With HSE, we obtain for the (100) surface of Sn2Ge3C (Imm2) (9.7 Å film) a conduction band minimum below the vacuum level of 4.25 eV.

Calculations on the BaAgI3(0 0 1) surface (C2/m) (film 15.2 angstroms in thickness) with HSE yield a calculated minimum direct band gap of 3.709 eV.